compound & space group & system & theory & remark & result \\
\hline
ScTe & P63/mmc & Cl substituting for Te (site 1 of 2), 25% Cl & DFT-PBEsol & - & electronic DOS in a window of about ±0.4 eV centered on the Fermi energy 0.781 states/eV per atom \\
Al3Ti4Si4Ge & C2 & - & SCAN & - & electronic DOS in a window of about ±0.4 eV centered on the Fermi energy 0.604 states/eV per atom \\
TiN & - & S_N, 1/16 substitution & DFT-PBE & - & electronic DOS in a window of about ±0.4 eV centered on the Fermi energy 0.428 states/eV per atom \\
Rh6LuLaB4 & P6/mmm & - & optB88-vdW & - & electronic DOS in a window of about ±0.4 eV centered on the Fermi energy 0.385 states/eV per atom \\
marcasite-type NiSb2 & - & - & DFT-r2SCAN & - & electronic DOS in a window of about ±0.4 eV centered on the Fermi energy 0.401 states/eV per atom \\
AgFe3 & Pm-3m & neutral Fe_Ag, cell size N_atoms = 32 & DFT-r2SCAN & - & electronic DOS in a window of about ±0.4 eV centered on the Fermi energy 0.858 states/eV per atom; spin polarization around the Fermi energy -68.21 %; net spin magnetic moment per cell 72.1 μB; maximum atom-resolved spin moment 3.009 μB \\
NbZr2C3 & Immm & - & DFT-PBE & - & electronic DOS in a window of about ±0.4 eV centered on the Fermi energy 0.268 states/eV per atom; ħω_p (directional average) 5.068 eV; direction-averaged ρλ 12.75 10⁻¹⁶ Ω m²; ΔH_mix relative to ZrC (Fm-3m) and NbC (Fm-3m) -12.47 meV atom⁻¹ \\
Li4Nb3Ti & R-3m & (111) biaxial strain, ε_∥ = -1% & DFT (LDA) & - & electronic DOS in a window of about ±0.4 eV centered on the Fermi energy 0.651 states/eV per atom \\
ZrN & P6_3/mmc & - & rSCAN & - & electronic DOS in a window of about ±0.4 eV centered on the Fermi energy 0.256 states/eV per atom \\
L12-ordered CuAu3 & - & - & SCAN & - & electronic DOS in a window of about ±0.4 eV centered on the Fermi energy 0.287 states/eV per atom \\
Co2Fe3Mn3 & P-4m2 & - & DFT (LDA) & - & electronic DOS in a window of about ±0.4 eV centered on the Fermi energy 1.357 states/eV per atom; spin polarization around the Fermi energy 21.79 %; maximum atom-resolved spin moment 2.369 μB \\
Cu4PdLa & R3m & - & DFT-PBEsol & doubtful & electronic DOS in a window of about ±0.4 eV centered on the Fermi energy 0.441 states/eV per atom \\
B2 AlCo & Pm-3m & - & LDA (VWN) & doubtful & electronic DOS in a window of about ±0.4 eV centered on the Fermi energy 0.468 states/eV per atom \\
Ir2CoRuSi8 & Cmmm & - & DFT-PBEsol & - & electronic DOS in a window of about ±0.4 eV centered on the Fermi energy 0.422 states/eV per atom \\
MoHfC & Pnma & neutral v_Mo, cell size N_atoms = 24 & DFT-PBE & - & electronic DOS in a window of about ±0.4 eV centered on the Fermi energy 0.583 states/eV per atom \\
V2Zr & I4_1/amd & Ta_Zr, 25% Ta doping, +2.4% biaxial strain in the (001) plane & LAK & - & electronic DOS in a window of about ±0.4 eV centered on the Fermi energy 1.812 states/eV per atom \\